DFT results

At the RPBE level, V solute at the Σ3 (112)[1-10] STGB in fcc Cu (one impurity atom per 0.63 nm²) (remark: the same calculation in r2SCAN missed its lab check) shows a segregation energy from a substitutional site in bulk Cu (negative if bound) (most stable site) of -0.11 eV.